First-principles data

## BiGaO3 (Cm)
optB86b-vdW results
magnetic moment: 0.00 μB/atom

## FeSiAsTe (#1)
r2SCAN meta-GGA results
magnetic moment: 0.00 μB/atom

## Er4MgMn (F-43m)
r2SCAN meta-GGA results
remark: 4f moments left out
magnetic moment: 0.31 μB/atom

## VMn2Te5 (#61)
r²SCAN+rVV10 results
remark: the magnetic order is undecided
magnetic moment: 0.00 μB/atom